Computed values

PbRuLaSi (P21/m, #11) by r2SCAN+SOC => density of states within about 0.2 eV of the Fermi energy 0.389 states/eV per atom
CrBaLi2O4 (I-42m, #121), up-up-down-down spin configuration by PBEsol+U => highest spin moment of any atom 1.537 μB, E − E(FM start) -0.453 meV per Cr atom
Ag2HgGeS4 (I-42m) by PET-OMAD-S+D3(BJ) (machine-learned potential) => ΔEf -0.3 eV per atom
Fe2PtNi9 (Cmmm), +1.5% uniaxial strain along [001] by PBEsol => total magnetic moment per atom 0.9 μB/atom
Al2GaFe5 (P4/mmm, #123) by OFR2 => calculated band gap 0.0 eV
NiHgC4N4S4 (I-4, #82) by MACE-MPA-0 (machine-learned potential) => V/N 23 Å^3/atom
SbNiF6 (R-3, #148), under 3 GPa by BLYP+SOC => density of states within about 0.2 eV of the Fermi energy 0.293 states/eV per atom, highest spin moment of any atom 1.483 μB, largest orbital moment magnitude on any atom 0.125 μB
C18H10Cl2N2O4 (P21/c, #14), under 6 GPa by PET-MAD-S 1.6+D3(BJ) (machine-learned potential) (remark: without LO-TO splitting) => highest optical phonon frequency at Γ 3300 cm^-1